Computed values

When an In atom (neighbours O at 2.12, 2.17, 2.17, 2.23, 2.32 and 2.53 Å; nearest metal In at 3.26 Å; 5.07 Å from the defect) at an O vacancy holding one H (charge 0; as H on metal; the missing O was bonded to 1 In and 2 Zn; nearest metals Zn at 1.9 Å, In at 2.2 Å, Zn at 2.2 Å, In at 2.8 Å and Zn at 3.1 Å) in a-InGaZnO (In:Ga:Zn = 2:1:3) is calculated with HSE06 on r²SCAN geometries (remark: not checked against measurements; a learned potential made the glass; it may ionize in a larger cell; this method's Ga and In couplings were 30 to 70% too small in two measured radicals; the isotropic part lacks core polarization; this form is never the stable one in HSE06), the isotropic ¹¹⁵In hyperfine coupling is 85.0 MHz, the principal ¹¹⁵In hyperfine value (smallest in size) is 84.0 MHz, the principal ¹¹⁵In hyperfine value (middle in size) is 84.0 MHz and the principal ¹¹⁵In hyperfine value (largest in size) is 87.0 MHz.
We ran r²SCAN on the Si_N–Si_N complex in beta-silicon nitride (#176) (q = -2, 3-fold coordinated N site, host N–Si bond lengths 1.73–1.74 Å) (remark: such values missed their lab check; the frozen core may make Si's shifts 10 to 20% too large) and found that its initial-state Si 2p binding-energy shift from the perfect crystal (one atom 1.3 Å from the defect's centre) is -2.79 eV, its initial-state Si 2p binding-energy shift from the perfect crystal (mean over 2 atoms 1.5 Å from the defect's centre) is -4.79 eV, its initial-state Si 2p binding-energy shift from the perfect crystal (mean over 2 atoms 2.5 Å from the defect's centre) is -1.76 eV, its initial-state Si 2p binding-energy shift from the perfect crystal (mean over 2 atoms 3.2 Å from the defect's centre) is -1.88 eV and its initial-state Si 2p binding-energy shift from the perfect crystal (mean over 2 atoms 3.4 Å from the defect's centre) is -0.99 eV.
When the Y_Zr–Al_Zr complex in ordered Hf₀.₅Zr₀.₅O₂ (#7) (polar orthorhombic phase, Hf and Zr in alternate (001) planes, charge -1, spin 1/2, about C1 symmetry, nucleus: Hf with 7 O at 2.03 to 2.30 Å, 2.3 Å from the atom with the most spin) is calculated with DD-PBE0 on HSE06 geometries (remark: this charge is never the stable one; the isotropic part lacks core polarization), the isotropic ¹⁷⁷Hf hyperfine coupling a is -9.24 MHz and the axial ¹⁷⁷Hf hyperfine coupling b (A∥ = a + 2b) is -0.24 MHz.
When Mn on Zr's site in monoclinic ZrO2 (P21/c) (charge +1, spin 2, about C1 symmetry, nucleus: Mn with 6 O at 1.83 to 2.05 Å, part of the defect and with the most spin) is calculated with HSE (remark: transition-metal guests' couplings missed their lab check; the orbital term is left out, and may be large), the principal ⁵⁵Mn hyperfine value (smallest in size) is -86.5 MHz, the principal ⁵⁵Mn hyperfine value (middle in size) is -103 MHz, the principal ⁵⁵Mn hyperfine value (largest in size) is -107 MHz and the core-polarization part of the isotropic ⁵⁵Mn hyperfine coupling is -193 MHz.
When the Hf_Al defect in aluminum nitride (N↑ − N↓ equivalent to 0 μB at q = +1 and 1 μB at q = 0) is calculated with DD-r²SCAN (remark: such values missed their lab check), the relaxation energy (charge +1, from the geometry of charge 0) is 1.16 eV, the Huang Rhys factor (charge +1, from the geometry of charge 0) is 25, the effective phonon energy (charge +1, along the +1/0 configuration coordinate) is 41 meV, the relaxation energy (charge 0, from the geometry of charge +1) is 0.88 eV, the Huang Rhys factor (charge 0, from the geometry of charge +1) is 19 and the effective phonon energy (charge 0, along the +1/0 configuration coordinate) is 39 meV.
We ran LDA on a (001) superlattice of perovskite SrTiO3 and SrHfO3 (3 and 1 cation planes in turn, stress-free, space group Pc, pseudocubic axes a ≤ b) (remark: the same calculation in r2SCAN+rVV10 missed its lab check; functionals disagree on how polar it is; the cell is polar, so this may be a frozen ferroelectric's response; omits the quantum motion that keeps real SrTiO3 non-polar) and found that its soft-mode frequency along a is 51 cm-1, its soft-mode frequency along b is 51 cm-1, its soft-mode frequency along c is 146 cm-1, its soft-mode share of the ionic permittivity along a is 0.17, its soft-mode share of the ionic permittivity along b is 0.17 and its soft-mode share of the ionic permittivity along c is 0.34.
When the band of the rock of CH3 bonded to Si (mixed with the antisymmetric Si-C stretch of CH3 bonded to Si; the 3rd highest in wavenumber of 3 such; one mode per cell) at the reacting site before the step O-SiMe3* + WF6 → O-WF5* + SiMe3F (earlier: SiMe3(NMe2) binds at O-H and loses NMe2 as HNMe2) on α-cristobalite SiO2(101) with 4.9 single silanols per nm² (1.6 nm² cell) is calculated with rev-vdW-DF2 (remark: not checked against measurements), the infrared intensity (per cell, field normal to the surface) is 0.8 km/mol.
When the O_C–Mg_C complex in carbon (#227) (charge 0, C1 but nearly Cs symmetry, atom: the defect's O, with 2 C and 1 Mg as neighbours) is calculated with HSE06 at r²SCAN's lattice (remark: the ground state's spin is unsure), the single-atom (Einstein) wavenumber (stiffest axis, with all other atoms held) is 912 cm-1.
When the reaction CHC* → CH* + C* on Ru/Si-terminated CsCl-type RuSi(110) precovered with 14.4 Si per nm² (periodic surface cell of 0.97 square nanometres) is calculated with rev-vdW-DF2 (remark: this method missed its lab check on clean surfaces' barriers; the surface itself rearranges), the energy of the transition state less that on the clean surface, both relative to the gas is 0.21 eV.
When a vacant Se site at the perfect dislocation of pure screw character in zinc selenide (#216) (Burgers vector 1/2⟨110⟩, line along ⟨110⟩, lowest-energy core found, one defect per 16.0 Å of dislocation line) is calculated with r²SCAN, the distance of its best site from the core's centre (charge +2) is 4.0 Å and the excess Voronoi volume of its best site in the clean core (charge +2) is -2.4 %.
We ran r²SCAN on Bi on Ge's site next to interstitial F in diamond-cubic Ge (Fd-3m) (at the measured lattice, charge 0, C3v symmetry, local vibrational mode: the only one, mainly a stretch of Ge-F) (remark: the cell may be too small; may depend on the cell's size and k-points) and found that its harmonic wavenumber is 363 cm-1.
When Ag segregant at the Ti-terminated Rh(111)/TiN(111) coincidence interface (1 solute per 1.00 nm², 16:13 surface unit cell match, twist angle 13.9°, TiN strain -0.4% and -0.4%) is calculated with r²SCAN (remark: not checked against measurements; an idealized interface, with no sites tried inside the TiN), the segregation energy from a substitutional site in bulk Rh (negative if bound) (most stable site) is -0.35 eV.
When an O atom (in a molecule with no bond to the surface; bonded to C; accepting 2 H bonds from O) of intact adsorbed benzaldehyde on Si(100)-2×1 surface saturated with H–Si–Si–OH dimers, all oriented the same way within a row (adsorbed at an areal density of 0.85/nm²) is calculated with r²SCAN+rVV10 (remark: the surface is metastable, as it has a lower form; at best metastable, as a reacted form is lower), the bond length O-C is 1.23 Å, the shortest hydrogen-bond length from H to its acceptor (accepted from O) is 1.78 Å and the height above the adsorbate-free surface's top heavy atom is 1.3 Å.
We ran r²SCAN molecular dynamics on the recoil ejection of O from the surface of initially bare Ru(0001), then modified (added O: 7.9 per nm²) (kick along the outward normal to the O atom, which has 3 O-Ru bonds to the surface and is outermost, 0.76 nm² cell at 0 K) (remark: this method missed its lab check on differences between elements' cohesive energies; from the kinematics of one elastic head-on hit from behind, so not a sputtering threshold) and found that its minimum He ion energy to give the threshold recoil is 8.83 eV, its minimum Ne ion energy to give the threshold recoil is 5.73 eV, its minimum Ar ion energy to give the threshold recoil is 6.92 eV, its minimum Kr ion energy to give the threshold recoil is 10.5 eV, its minimum Xe ion energy to give the threshold recoil is 14.6 eV and its minimum electron energy to give the threshold recoil is 39.7 keV.
When substitutional vanadium on the Sn site in rutile tin dioxide (#136) (N↑ − N↓ equivalent to 1 μB at q = 0 and 2 μB at q = -1) is calculated with r²SCAN (remark: one charge would lose its carrier to a band; from an extrapolated curve; such values missed their lab check), the relaxation energy (charge -1, from the geometry of charge 0) is 0.60 eV and the Huang Rhys factor (charge -1, from the geometry of charge 0) is 8.5.
When an In atom (bonded to 5 O and 1 H; to 6 O without the defect; 1.90 Å from the defect) at interstitial H (charge -1; as H on metal; nearest metals Zn at 1.6 Å, In at 1.9 Å, Zn at 2.5 Å, Ga at 3.5 Å and Ga at 3.5 Å) in InGaZnO₄ in the amorphous phase is calculated with r²SCAN (remark: not checked against measurements; a learned potential made the glass; usually not the lowest form at this charge; without the cell's charged background, about 0.2 eV higher per unit of positive charge; with the core hole its sign may differ), the initial-state In 1s binding-energy shift (relative to its element's mean in the defect-free film) is -0.04 eV and the initial-state In 1s binding-energy shift (relative to the same atom without the defect) is -0.07 eV.
When a Cl atom (in Cl3Si; bonded to Si, and to Zn of the surface) of reacted SiCl4 (split into Cl3Si (on S and Zn) and Cl (on Zn)) on bare zinc-blende ZnS(110) (adsorbed at an areal density of 0.82/nm²) is calculated with HSE06 ΔSCF on r²SCAN+rVV10 geometries (remark: not checked against measurements; other products may be lower), the core-level Cl 2p3/2 binding-energy shift (relative to Cl bonded to Si in gaseous SiCl4) is -1.50 eV.
When a C atom (in CH3; bonded to 3 H, and to Si of the surface) of reacted AlMe3 (split into C2H7AlO (with OH from the slab, with no bond to the surface) and CH3 (on Si)) on OH/H-terminated Si₀.₅Ge₀.₅(100) (OH on Si and H on Ge of each dimer, alternating sides along the row) (adsorbed at an areal density of 0.82/nm²) is calculated with HSE06 ΔSCF on r²SCAN+rVV10 geometries (remark: not checked against measurements; one random arrangement of the alloy; other products may be lower), the core-level C 1s binding-energy shift (relative to C bonded to 3 H and Al in gaseous AlMe3) is -0.91 eV.
When the short-circuited RuO₂(100)/Pca2_1-Hf₀.₅Zr₀.₅O₂(001)/RuO₂(100) heterostructure with each electrode terminated by its O plane (8 cation planes thick, ordered alloy, rutile RuO2 strained to fit the film, abrupt single-domain model, polarization counted from cubic fluorite, with 1/2 O added and 1/2 H added for each outermost cation at its top interface, at the bottom electrode) is calculated with PBEsol with a finer k-mesh on r²SCAN+rVV10 geometries (remark: the same calculation in r2SCAN+rVV10 missed its lab check; sensitive to spin; includes any change in the interface's bonding), the change in the electron barrier on polarization switching (pointing away from the electrode minus toward it) is 1.38 eV.
When an O atom (bonded to 3 In and 1 Ga at 1.92 to 2.20 Å) in a-InGaZnO (In:Ga:Zn = 1:1:2) (sample 7, generated by quenching, no defect introduced) is calculated with r²SCAN with semicore states (remark: such values missed their lab check; a learned potential made the glass), the quadrupole coupling C_Q of ¹⁷O is -2.51 MHz.
When N on O's site next to Zn on In's site in bixbyite In2O3 (Ia-3) (charge +4, C1 symmetry, local vibrational mode: the highest of 4 found about its light atoms) is calculated with r²SCAN (remark: the defect has a further local mode, which wasn't calculated), the share of the mode's kinetic energy (on the defect's N) is 0.54, the share of the mode's kinetic energy (on an O 1.25 Å from the defect's N, the higher in share of 2 such) is 0.36, the share of the mode's kinetic energy (on an O 1.25 Å from the defect's N, the lower in share of 2 such) is 0.10 and the angle of the motion from a ⟨110⟩ direction (for the defect's N) is 21 degrees.
We ran HSE06-D3(BJ) on r²SCAN+rVV10 geometries on a bilayer of GaSe-type GaInTe2 (Te-Ga-In-Te from the bottom) in AbbA CbbC stacking (stacking sequence read from the bottom up, capital letters denote anions) (remark: not checked against measurements; sensitive to the layer spacing, which this method didn't relax) and found that its energy relative to AbbA BaaB stacking is -11.44 meV per unit cell.
We ran PBE0-D3(BJ)//ωB97X-D3(BJ) on the reactant complex of the gas-phase abstraction ScBr3 + GeH3 → ScBr2 + GeH3Br (doublet) (remark: not checked against measurements) and found that its enthalpy at 298 K relative to the separated reactants is -57.5 kJ/mol.
When the removal of one surface atom as H2O(g) on amorphous Si2N2O with 1.7 NH2, 3.4 OH and 3.4 NH per nm², after adsorbing 3.4 HCl per nm² (1.18 nm² cell) is calculated with HSE06//r²SCAN+rVV10 (remark: not checked against measurements; a rebuilt layer, which a real surface needn't reach; an upper bound; one patch of a glass that a learned potential made; the starting surface has a lower form), the removal energy (at the easiest site found, with any ligands taken from the surface) is 1.27 eV.
When Li on Y's site in YAG (Y3Al5O12) (Ia-3d) is calculated with DD-RSH-CAM, the zero phonon line (electron capture at charge -1) is 5.05 eV, the relaxation energy (electron capture at charge -1) is 1.56 eV, the mean phonon energy (electron capture at charge -1) is 69 meV, the lower bound on the Huang Rhys factor (electron capture at charge -1) is 22.6, the classical barrier to nonradiative capture (electron capture at charge -1) is 1.95 eV and the emission peak if radiative (electron capture at charge -1) is 3.49 eV.
We ran r²SCAN+rVV10//rev-vdW-DF2 on the elementary step CH₂CNCH₂* → CH₂NCCH* + H* on the Al/Cu-terminated η2-CuAl(001) surface, with cell axes ordered b < c < a (remark: not checked against measurements) and found that its reaction energy (each species adsorbed separately) is 0.53 eV.
We ran harmonic transition-state theory on RPBE//rev-vdW-DF2 on the bond scission of adsorbed Zn(C₂H₅)₂F that gives Zn(C₂H₅)₂* and F* on tungsten (110) (remark: further bonds break past the saddle) and found that its log10 of the backward rate constant in s⁻¹ (300 °C, per site at unit coverages) is 11.6.
When an In atom (bonded to 5 O; 2.68 Å from the defect) at two interstitial H from a split H2 (charge 0; as one H on metal and a hydroxyl; the metals nearest to either H are Zn at 1.7 Å, Zn at 1.8 Å, In at 2.7 Å, Zn at 2.7 Å and Zn at 2.7 Å) in amorphous In-Ga-Zn oxide (In:Ga:Zn = 5:1:6) is calculated with r²SCAN (remark: not checked against measurements; a learned potential made the glass; with the core hole its sign may differ), the initial-state In 1s binding-energy shift (relative to its element's mean in the defect-free film) is 0.49 eV and the initial-state In 1s binding-energy shift (relative to the same atom without the defect) is 0.32 eV.
When a Si atom (bonded to 4 O, and to N of the surface) of intact adsorbed Si(OEt)4 on clean (100) facet of the cubic polymorph of TaN (distorted structure) (adsorbed at an areal density of 0.65/nm²) is calculated with r²SCAN on r²SCAN+rVV10 geometries (remark: the thin slab distorts; the surface is metastable, as it has a lower form), the Bader charge of Si (ground state) is 3.13 e.
We ran r²SCAN with semicore states on an O atom (bonded to 2 Ga and 2 Zn at 1.87 to 2.10 Å) in amorphous Ga-Zn oxide (Ga:Zn = 1:2) (defect-free, quenched sample 7) (remark: such values missed their lab check; a learned potential made the glass) and found that its quadrupole coupling C_Q of ¹⁷O is -2.70 MHz.
When the reaction 1/2 [ScBr3]2(g) + 5/4 Si2H6(g) → ScSi(s) + 3/2 SiBr2(g) + 15/4 H2(g) is calculated with ωB97M-V with measured sublimation enthalpies and rev-vdW-DF2's formation energy of the solid (remark: this method missed its lab check), the reaction enthalpy at 298 K is 2.80 eV.
When a pair of Cl-on-Se defects facing each other across a suspended 2H-WSe₂ monolayer is calculated with rev-vdW-DF2 (remark: such values missed their lab check), the transition level above valence band (0/-1) is 1.56 eV, the transition level below conduction band (0/-1) is 0.04 eV and the transition level relative to the vacuum level (0/-1) is -3.75 eV.